Calculated properties

At the time-dependent r²SCAN level, rhombohedral ZnIrF6 [R-3] shows an energy of the dominant peak in the electron energy-loss spectrum from time-dependent DFT of 26.8 eV. According to time-dependent r²SCAN, triclinic Cu3Nb2O8 [P-1] has an energy of the dominant peak in the electron energy-loss spectrum from time-dependent DFT of 23.2 eV.